Simulation summary

Task: estimate the DFT-PBEsol result for a (100)-oriented PbS2Sn surface (Pmmn) (4.1 Å film).
Answer: EA 3.3 eV

Task: estimate the TASK result for a two-dimensional structure of AgP2S6V (remark: not the ground state).
Answer: EA 5.7 eV

Q: What does r²SCAN+D3(BJ) give for a (010)-oriented CNa surface (Immm) (10.8 Å film)?
A: The EA is 1.8 eV.

When CdSe (hexagonal, P63mc) is measured, the electron affinity is 4.95 eV.
Task: estimate the DFT (LDA) result for the (001) surface of CdSe (P42/mnm) (4.3 Å film).
Answer: EA 3.6 eV

Q: What does DFT-HSE06 give for the (11-20) surface of 2H-YCuO2 (P63/mmc) (8.8 Å film)?
A: The EA is 1.4 eV.

Q: What does mBEEF give for a (11-20)-oriented AlInPSb surface (P3m1) (6.3 Å film)?
A: The EA is 4.5 eV.

Q: What does HSE12s give for a two-dimensional structure of Br2Cd (P63mc) (4 layers)?
A: The EA is 3.9 eV.

Task: estimate the optB86b-vdW result for a (11-20)-oriented CdS2Se3Zn4 surface (R3m) (7.9 Å film).
Answer: EA 4.1 eV